Computed values

Calculations on a defect pair of a silicon substitutional on aluminum and a titanium substitutional on aluminum in wurtzite aluminum nitride (space group #186) (charge -1, spin 3/2, about C1 symmetry, nucleus: Al with 4 N at 1.80 to 1.90 Å, 3.19 Å from the atom with the most spin) with PBEsol on HSE06 geometries (remark: the isotropic part lacks core polarization) yield a ²⁷Al isotropic hyperfine coupling constant of 16.9 MHz and an axial part b of the aluminum-27 hyperfine interaction (A∥ = A_iso + 2b) of 0.70 MHz. Calculations on a defect pair of a zirconium substitutional on aluminum and a hydrogen interstitial defect in corundum (alumina) (charge -2, spin 1, about C3 symmetry, nucleus: Al with 6 O at 1.84 to 1.98 Å, 4.77 Å from the atom with the most spin, mean of 3 alike) with hybrid DFT (HSE06) (remark: the isotropic part lacks core polarization) yield a ²⁷Al isotropic hyperfine coupling constant of 4.77 MHz and an axial part b of the aluminum-27 hyperfine interaction (A∥ = A_iso + 2b) of 0.28 MHz.